DFT results

[r²SCAN] CrAu6Zn2 intermetallic (space group P-1): V/N = 17 A^3/atom
[r²SCAN] Pd2Se3 (palladium selenide) (space group C2/m): minimum Pd–Se interatomic distance = 2.37 Å
[r²SCAN] AgMnO4 (space group P21/c): EFG tensor eigenvalue Vzz for Ag = 2.44 ×10²¹ V/m², ηQ(Ag) = 0.37, EFG tensor eigenvalue Vzz for Mn = 0.51 ×10²¹ V/m², ηQ(Mn) = 0.78, unsigned quadrupole coupling constant (QCC) of Mn = 4.08 MHz, position of the highest-frequency peak in the manganese NQR spectrum = 1.12 MHz
[r²SCAN+rVV10] C4H6N4O (space group P2_1/c): conduction-band effective mass = 13.00 mₑ
[r²SCAN] FrLiAmO3 (francium lithium americium oxide) (space group Cmcm): mean Bader effective charge QB of Fr = 0.84 e, mean Bader effective charge QB of Li = 0.88 e, mean Bader effective charge QB of Am = 2.21 e, mean Bader effective charge QB of O = -1.31 e
[r²SCAN+rVV10] Ge3 Pd1 Te4 Y8 (space group R-3m): minimum Y–Ge interatomic distance = 2.88 Å, minimum Y–Pd interatomic distance = 2.90 Å, minimum Y–Te interatomic distance = 3.13 Å
[r²SCAN] RbC8 (rubidium carbide) (space group Fddd): mean Bader effective charge QB of Rb = 0.79 e, mean Bader effective charge QB of C = -0.10 e
[r²SCAN] Ag1 Al3 Au2 Ca1 Y2 (space group Amm2): ε2 at 3 eV excluding the intraband (Drude) term = 12, ε2 at 5 eV excluding the intraband (Drude) term = 6.1